formula & space group & system & theory & result \\
\hline
SrLaCu4 & Pmmm & - & r²SCAN & net magnetization 0.0 Bohr magnetons per atom \\
Lu2PtSi2 & C2/m & - & r²SCAN & calculated density 10.67 g/cm3; decomposition energy (negative if stable) 19 meV per atom; E_coh per atom 5.82 eV per atom; density of states at the Fermi level 0.44 per eV per atom \\
Cd4OS3 & Pmn21 & - & DD-RSH-CAM with spin-orbit coupling & theoretical band gap 2.3 eV \\
Na3VO4 & Pmn21 & - & r²SCAN & K_0 50 GPa \\
YInN2 & Pna21 & - & HSE & theoretical minimum direct band gap 2.78 eV; theoretical band gap with SOC 2.59 eV; calculated density 5.80 g/cm3; decomposition energy (negative if stable) 152 meV per atom \\
Y3Ir3Al & Cmcm & (011) surface & r²SCAN & WF 3.2 eV \\
Sr2Ga3Ge & Fmmm & - & r²SCAN & K_0 51 GPa \\
Ba2ZnO3 & Pnma & - & r²SCAN & modulus of rigidity (G) 40 GPa; elastic modulus 103 GPa \\